Compound; Case; Theory; Remark; Binding energy per atom against isolated adatoms (positive if bound) [eV]; Energy per atom relative to the bulk metal [eV]; Binding energy per atom against free atoms (positive if bound) [eV]
3-atom Mo cluster on β-Si3N4(0001) with 6.0 Si-H and 6.0 NH per nm²; minimum-energy geometry found, adsorbate–surface reaction allowed; DFT-PBEsol; "the same calculation in r2SCAN+rVV10 missed its lab check; it reacts with the surface, and a lower structure may well be missing"; 3.16; 2.59; 4.52